When beta-ZnPd (P4/mmm) is calculated with PBEsol, the elastic Debye temperature θD is 330.9 K.

When HfTiC2 (P4/mmm) is calculated with PBEsol, the elastic Debye temperature θD is 655.7 K.

We ran PBEsol on IrWGe2 (Fm-3m) and found that its elastic Debye temperature θD is 295.5 K.

We ran r²SCAN on Cu (Fm-3m) and found that its elastic Debye temperature θD is 371.0 K. When it is measured, the Debye temperature is 343 K (calorimetric, low temperature).